Simulation summary

Crystal; Space group; Case; Functional; Mean atomic volume [A^3/atom]
In₂Al₃As₃Sb₂; #44; +1.5% biaxial strain in the (001) plane; PET-OMat-S (machine-learned potential); 28.8